Computed values

Task: estimate the r2SCAN result for Ca2IrGa3 intermetallic in P6_3/mmc.
Answer: volumetric mass density 7.08 g/cc, energy relative to competing phases -22 meV atom⁻¹, cohesive energy (E_coh) 3.99 eV atom⁻¹ and DOS at the Fermi level 0.38 per eV per atom

Q: What does r²SCAN, against HSE06's band edges give for interstitial H in GaAl3O6 in Cm?
A: The formation energy of H_i⁺ at the VBM relative to H2 gas is -1.85 eV.

Q: What does r2SCAN give for molybdenum ruthenium platinum nitride (Mo6Ru3PtN2) in R32?
A: The volumetric mass density is 11.59 g/cc, the energy relative to competing phases is 43 meV atom⁻¹, the cohesive energy (E_coh) is 5.88 eV atom⁻¹ and the DOS at the Fermi level is 0.83 per eV per atom.

Q: What does r²SCANh give for lanthanum copper rhodium oxide (La7Cu8RhO16) in P-1?
A: The enthalpy of formation is -2.29 eV atom⁻¹.

Task: estimate the derived from the study of a defect (r²SCAN, against HSE06's band edges), and from the study of self-trapping (r²SCAN, with the carrier's self-interaction removed) result for Ac3AlO6 in Cmc21.
Answer: energy cost of replacing a hole with a proton -1.60 eV

Q: What does r2SCAN give for Sn2GeO6 in Pbcn?
A: The volumetric mass density is 6.86 g/cc and the cohesive energy (E_coh) is 4.86 eV atom⁻¹.

Q: What does vdW-DF-cx give for SrCaN in C2/m?
A: The magnetic moment per atom is 0.00 Bohr magnetons per atom.

Q: What does a search for hops corrected in HSE06 (with a learned potential, which alone relaxed some or all structures) give for dysprosium protactinium oxide (DyPaO4) in Fd-3m (ion: Cu, by: interstitial, directions: 1)?
A: The Em (Cu_i, lowest-barrier path, HSE06) is 2.74 eV.